| Crystal | Space group | Functional | Remark | ΔEf [eV atom⁻¹] | measured |
|---|---|---|---|---|---|
| LuZnPO | R-3m | r2SCAN+D3(BJ)-ATM | - | -2.06 | - |
| GaS | P6_3/mmc | HSE06+D3(BJ) | doubtful: it includes the strain energy of another functional's geometry | -0.48 | GaS (hexagonal, P63/mmc): formation enthalpy = -209.2 kJ/mol (298 K) |
| Cd3HgS3Te | R3m | vdW-DF | - | -0.65 | - |
| PtAg2CuAl4 | P3m1 | vdW-DF3-opt2 | - | -0.32 | - |
| MnCo4Pd | P2/m | r2SCAN | - | -0.03 | - |
| Zr4Ta4SiGe3 | Amm2 | PET-MAD-S 1.6 (machine-learned potential) | - | -0.72 | - |
| BeCd3Se4 | P-43m | HSE06 | - | -0.76 | - |
| K4SiCN4 | C2/m | PET-OMat-S (machine-learned potential) | - | -0.35 | - |